Calculated properties

When Sr₃CaMn₂O₅S₂ (#119) is calculated with DFT (r2SCAN), the isochoric specific heat at 298 K is 0.496 J/(g K).

We ran HSE06 + SOC on electrons in CuNbO3 (C2/m) and found that its Seebeck coefficient at 900 K (doping 1e+18 per cm³) is -770 μV/K, its Seebeck coefficient at 900 K (doping 1e+19 per cm³) is -572 μV/K, its Seebeck coefficient at 900 K (doping 1e+20 per cm³) is -373 μV/K and its Seebeck coefficient at 900 K (doping 1e+21 per cm³) is -165 μV/K.